DFT results

At the B3LYP level, D023 HfAl$_{3}$ shows a unit-cell parameter a of 4.008 Å and a cell parameter along the c axis of 17.279 Å. In experiments on it, a = 3.98 Å (ZrAl3 type (DO23), slightly Al-rich).
According to DD-r2SCANH, Na$_{6}$Si$_{3}$OS$_{8}$ (P2$_{1}$/c) (r2SCAN-optimized structure) has a calculated bandgap of 5.89 eV. As measured, Na6Si3OS8 (monoclinic) has a band gap of 3.57 eV.